DFT-HSE06 gives neutral antisite In on the Ca sublattice in tetragonal Ga$_{4}$InCu$_{3}$Ca$_{2}$ in P$\bar{4}$m2, tetragonal (30-atom supercell) a density of states within about 0.4 eV of the Fermi level of 0.337 states/eV per atom.